{"compound": "Si: silicon with 1 As and 1 B added, and 1 Si removed, in charge state +1, structure cd6ed4", "method": "DFT-r2SCAN", "energy difference ΔE with respect to the starting configuration [eV]": -0.02}
{"compound": "Th2SbN2(001) surface", "space_group": "I4/mmm, No. 139", "method": "DFT-r2SCAN", "γ_surf [J m⁻²]": 1.0}
{"compound": "Sc5AuNa6O12", "space_group": "P-1, No. 2", "method": "DFT-r2SCAN", "calculated band gap [eV]": 1.7}
{"compound": "RuCaSi3(100) surface", "space_group": "I4mm, No. 107", "method": "DFT-r2SCAN", "γ_surf [J m⁻²]": 1.1}
{"compound": "GaAs containing 10^17.2 Zn atoms/cm³, grown at 550 °C and anion richness 0.3 (0 = anion-poor, 1 = anion-rich)", "method": "HSE (33% exact exchange) with PBEsol spin-orbit shift", "EA − EV [eV]": 0.0236}
{"compound": "silicon alloyed with 25% germanium and grown at 600 °C with 10^19.5 gallium atoms per cubic centimeter", "method": "HSE (25% exact exchange in Si, 33% in Ge)", "EA − EV [eV]": 0.0410}
{"compound": "Be2HgF6", "space_group": "C2/c, No. 15", "method": "r2SCAN+rVV10, averaged at 300 K", "average hole effective mass [m_0]": 5.35}
{"compound": "Os2AlB2", "space_group": "I4/mmm", "method": "DFT-PBE", "mean atomic volume [A^3/atom]": 11}
{"compound": "gamma-MoNa2O4", "method": "DFT-r2SCAN", "theoretical density [g/cm³]": 3.27, "ΔE vs. competing phases [meV atom⁻¹]": 37, "E_coh [eV per atom]": 4.94, "experiment": "MoNa2O4 (Fd-3m): density = 3.5 g/cm³"}
{"compound": "Pd3Zr(111) surface", "space_group": "Pm-3m, No. 221", "method": "RPBE", "DFT-RPBE adsorption energy E_ads of C [eV]": 3.77, "CH3 adsorption energy (RPBE) [eV]": 0.99, "RPBE adsorption energy of C relative to that of CH3 [eV]": 2.79}
{"compound": "NaMgSbO4", "space_group": "P-1", "method": "DFT-r2SCAN", "E_f [eV per atom]": -2.1}
{"compound": "LaCaH5", "space_group": "P4/mmm, No. 123", "method": "DFT-r2SCAN", "magnetic moment per atom [Bohr magnetons per atom]": 0.0}
{"compound": "Ba4B2ON4", "space_group": "C2/m", "method": "DFT-r2SCAN", "theoretical density [g/cm³]": 4.79, "ΔE vs. competing phases [meV atom⁻¹]": 105, "E_coh [eV per atom]": 5.27, "experiment": "Ba4B2ON4 (orthorhombic): density = 5.081 g/cm³ (calculated from X-ray cell)"}
{"compound": "AuCuO3", "space_group": "Cc, No. 9", "method": "r2SCAN+rVV10", "magnetic moment per atom [Bohr magnetons per atom]": 0.0}
{"compound": "HfO2: polar orthorhombic HfO2 with 2 La and 2 H added, and 2 Hf and 1 O removed, in charge state −2, structure 879dc6", "method": "PBEsol", "energy difference ΔE with respect to the starting configuration [eV]": -4.14}
{"compound": "HfGeS(001) surface", "space_group": "P4/nmm, No. 129", "method": "DFT-r2SCAN", "γ_surf [J m⁻²]": 0.5}